DFT results

Calculations on monoclinic P21/c Hf0.5Zr0.5O2 with 18.8% cation-site Ga doping and 4.69% of O sites vacant for charge compensation (stress-free, one quasi-random Hf13Zr13Ga6O61 cell) with r2SCAN meta-GGA (remark: not checked against measurements; the cell is held, and may deform if free) yield an average high-frequency dielectric constant ε∞ of 4.49. Calculations on an O atom (neighbours Ga at 1.89 Å (which has 4 O), Ga at 1.94 Å (4 O), Zn at 2.01 Å (4 O); 2.6 Å from the defect) at an O vacancy holding one H (charge 0; as H on metal; the missing O was bonded to 3 Ga; nearest metals Ga at 1.6 Å, Ga at 1.7 Å, Ga at 1.9 Å, Zn at 3.2 Å and Ga at 3.3 Å) in gallium zinc oxide (amorphous, 5 Ga per 1 Zn) with HSE06 on r2SCAN geometries (remark: not checked against measurements; a learned potential made the glass; this form is never the stable one in HSE06) yield an isotropic hyperfine interaction constant of the ¹⁷O nucleus of -197 MHz, a smallest-magnitude principal value of the ¹⁷O hyperfine tensor of -179 MHz, an oxygen-17 principal hyperfine parameter A of intermediate magnitude of -180 MHz and a ¹⁷O HFC tensor principal value of greatest magnitude of -231 MHz. With harmonic transition-state theory on optB88-vdW//rev-vdW-DF2, we obtain for Si* + MoOCl4* → SiCl* + MoOCl3* on Si-terminated tetragonal MoSi2(112) (remark: the same calculation in rev-vdW-DF2 missed its lab check on barriers; the surface itself rearranges) a base-10 logarithm of the per-site forward rate constant in s⁻¹ at 200 °C and unit coverages of 6.0, a base-10 logarithm of the per-site forward rate constant in s⁻¹ at 300 °C and unit coverages of 7.2, a base-10 logarithm of the per-site forward rate constant in s⁻¹ at 400 °C and unit coverages of 8.0 and a common logarithm of the rate constant of the back reaction in s⁻¹ per site, at 300 °C and unit coverages of 1.7. Calculations on P on O's site in α-Al2O3 (R-3c) (net spin 0 μB at charge +7 and 1 μB at charge +6) with DD-r2SCAN (remark: it has rearranged away from the named sites; one charge is never the lowest (negative U); the same atoms are lower as another defect; an unsure charge correction) yield a trap level Et − Ev (7+/6+) of 4.47 eV and a trap depth Ec − Et (7+/6+) of 5.68 eV.